Calculated properties

formula  symmetry  case  theory  α$_L$(300 K) from MD with a DFT-corrected MLIP [ppm/°C]
B1 Ir1 La1  P2$_1$/c  temperature: 1200  PET-MAD corrected by r²SCAN, by classical dynamics at 300 K  7.8
Li3 P1  Fm-3m  temperature: 1000  PET-MAD corrected by r²SCAN+rVV10, by classical dynamics at 300 K  39.7